Simulation summary

Sc4GaS3 in I4/mmm
functional: r2SCAN
remark: metallic, and in good metals electrons carry most of the heat
electronic contribution to the thermal conductivity at room temperature (Wiedemann–Franz law): 31 W/m-K
K/G: 1.49
v<sub>l</sub>: 6.77 km/s
transverse elastic wave velocity v<sub>t</sub>: 4.03 km/s
average sound velocity: 4.46 km/s
θ<sub>D</sub>: 502 K
minimum lattice thermal conductivity κ<sub>min</sub>: 1.2 W/m-K

NiZnAs in F-43m
functional: r2SCAN
remark: metallic, and in good metals electrons carry most of the heat
electronic contribution to the thermal conductivity at room temperature (Wiedemann–Franz law): 38 W/m-K
K/G: 3.65
v<sub>l</sub>: 4.58 km/s
transverse elastic wave velocity v<sub>t</sub>: 2.05 km/s
average sound velocity: 2.32 km/s
θ<sub>D</sub>: 281 K
minimum lattice thermal conductivity κ<sub>min</sub>: 0.80 W/m-K